First-principles data

formula  system  functional  remark  result
GaN (wurtzite), Mg content 16.7% and Hf content 16.7% of cation sites  (0001) layer biaxially strained by -2%, one quasi-random Ga₃₂Mg₈Hf₈N₄₈ structure, one polar domain  r2SCAN+rVV10  not checked against measurements  elastic stiffness constant C11 309 GPa; elastic stiffness constant C12 151 GPa; elastic stiffness constant C13 119 GPa; elastic stiffness constant C33 302 GPa; elastic stiffness constant C44 70 GPa
polar o-ZrO₂ with 3.12% of the cations replaced by Sr and 1.56% of the O sites left vacant as compensation  (001)-oriented film, ε = +2% (biaxial), one Zr₃₁SrO₆₃ special quasirandom structure, monodomain, x1 along the long cell axis, x3 along P referenced to fluorite  r2SCAN+rVV10  not checked against measurements  elastic stiffness constant C11 243 GPa; elastic stiffness constant C22 339 GPa; elastic stiffness constant C33 329 GPa; elastic stiffness constant C23 102 GPa; elastic stiffness constant C13 71 GPa; elastic stiffness constant C12 71 GPa
Ti-alloyed polar Pca2₁ HfO₂ with Ti on 6.25% of cation sites  (111)-oriented film, ε = +2% (biaxial), one Hf₃₀Ti₂O₆₄ special quasirandom structure, monodomain, x1 along the long cell axis, x3 along P referenced to fluorite  DFT-LDA  not checked against measurements  elastic stiffness constant C11 309 GPa; elastic stiffness constant C22 382 GPa; elastic stiffness constant C33 382 GPa; elastic stiffness constant C23 113 GPa; elastic stiffness constant C13 80 GPa; elastic stiffness constant C12 105 GPa
polar o-Hf₀.₅Zr₀.₅O₂ with 18.8% of the cations replaced by Bi and 4.69% of the O sites left vacant as compensation  zero stress, single Hf₁₃Zr₁₃Bi₆O₆₁ SQS, single domain, axis 1 ∥ long axis, axis 3 ∥ P (fluorite reference)  GGA-PBEsol  not checked against measurements; the polar phase is strongly distorted  elastic stiffness constant C11 308 GPa; elastic stiffness constant C22 277 GPa; elastic stiffness constant C33 310 GPa; elastic stiffness constant C23 121 GPa; elastic stiffness constant C13 103 GPa; elastic stiffness constant C12 132 GPa
wurtzite AlN doped with 4.17% La on the cation sites  zero stress, one Al₄₆La₂N₄₈ special quasirandom structure (SQS), single-domain  DFT-LDA  not checked against measurements  elastic stiffness constant C11 359 GPa; elastic stiffness constant C12 141 GPa; elastic stiffness constant C13 113 GPa; elastic stiffness constant C33 346 GPa; elastic stiffness constant C44 102 GPa
wurtzite ZnO with Mg on 16.7% of the cation sites  stress-free, one quasi-random Zn40Mg8O48 cell, single domain  r2SCAN+rVV10  not checked against measurements  elastic stiffness constant C11 209 GPa; elastic stiffness constant C12 129 GPa; elastic stiffness constant C13 114 GPa; elastic stiffness constant C33 211 GPa; elastic stiffness constant C44 39 GPa
wurtzite AlN doped with 12.5% Sc on the cation sites  zero stress, one Al₄₂Sc₆N₄₈ special quasirandom structure (SQS), single-domain  DFT-LDA  -  elastic stiffness constant C11 356 GPa; elastic stiffness constant C12 149 GPa; elastic stiffness constant C13 128 GPa; elastic stiffness constant C33 293 GPa; elastic stiffness constant C44 107 GPa
AlN (wurtzite), Zn content 6.25% and W content 2.08% of cation sites  zero stress, one Al₄₄Zn₃WN₄₈ special quasirandom structure (SQS), single-domain  HSE  not checked against measurements  elastic stiffness constant C11 386 GPa; elastic stiffness constant C12 139 GPa; elastic stiffness constant C13 109 GPa; elastic stiffness constant C33 347 GPa; elastic stiffness constant C44 114 GPa
wurtzite AlN doped with 8.33% Gd on the cation sites  (0001) layer biaxially strained by -2%, one quasi-random Al₄₄Gd₄N₄₈ structure, one polar domain  DFT-LDA  not checked against measurements  elastic stiffness constant C11 371 GPa; elastic stiffness constant C12 166 GPa; elastic stiffness constant C13 126 GPa; elastic stiffness constant C33 369 GPa; elastic stiffness constant C44 90 GPa
wurtzite Al₀.₆₇Sc₀.₃₃N doped with 16.7% Gd on the cation sites  zero stress, one Al₂₄Sc₁₆Gd₈N₄₈ special quasirandom structure (SQS), single-domain  HSE  not checked against measurements  elastic stiffness constant C11 251 GPa; elastic stiffness constant C12 141 GPa; elastic stiffness constant C13 127 GPa; elastic stiffness constant C33 177 GPa; elastic stiffness constant C44 91 GPa
wurtzite Al₀.₇₅Sc₀.₂₅N doped with 12.5% In on the cation sites  zero stress, one Al₃₀Sc₁₂In₆N₄₈ special quasirandom structure (SQS), single-domain  r2SCAN+rVV10  not checked against measurements  elastic stiffness constant C11 306 GPa; elastic stiffness constant C12 142 GPa; elastic stiffness constant C13 125 GPa; elastic stiffness constant C33 245 GPa; elastic stiffness constant C44 93 GPa
polar orthorhombic (Pca21) Hf0.5Zr0.5O2 with Y on 6.25% of the cation sites and compensating vacancies on 1.56% of the O sites  stress-free, one quasi-random Hf15Zr15Y2O63 cell, single domain, axis 1 the long one and 3 along the polarization as counted from fluorite  r2SCAN+rVV10  not checked against measurements  elastic stiffness constant C11 375 GPa; elastic stiffness constant C22 385 GPa; elastic stiffness constant C33 380 GPa; elastic stiffness constant C23 127 GPa; elastic stiffness constant C13 116 GPa; elastic stiffness constant C12 150 GPa
GaN (wurtzite), Zn content 25% and Si content 25% of cation sites  zero stress, one Ga₂₄Zn₁₂Si₁₂N₄₈ special quasirandom structure (SQS), single-domain  HSE  not checked against measurements  elastic stiffness constant C11 354 GPa; elastic stiffness constant C12 130 GPa; elastic stiffness constant C13 101 GPa; elastic stiffness constant C33 395 GPa; elastic stiffness constant C44 99 GPa
wurtzite Al0.67Sc0.33N with B on 4.17% of the cation sites  stress-free, one quasi-random Al30Sc16B2N48 cell, single domain  DFT-LDA  not checked against measurements  elastic stiffness constant C11 298 GPa; elastic stiffness constant C12 156 GPa; elastic stiffness constant C13 140 GPa; elastic stiffness constant C33 188 GPa; elastic stiffness constant C44 104 GPa
GaN (wurtzite), Sr content 4.17% and Si content 4.17% of cation sites  zero stress, one Ga₄₄Sr₂Si₂N₄₈ special quasirandom structure (SQS), single-domain  GGA-PBEsol  not checked against measurements  elastic stiffness constant C11 317 GPa; elastic stiffness constant C12 124 GPa; elastic stiffness constant C13 97 GPa; elastic stiffness constant C33 351 GPa; elastic stiffness constant C44 84 GPa
wurtzite GaN with Zn on 8.33% of the cation sites and Si on 8.33% of the cation sites  stress-free, one quasi-random Ga40Zn4Si4N48 cell, single domain  r2SCAN+rVV10  not checked against measurements  elastic stiffness constant C11 360 GPa; elastic stiffness constant C12 136 GPa; elastic stiffness constant C13 100 GPa; elastic stiffness constant C33 395 GPa; elastic stiffness constant C44 95 GPa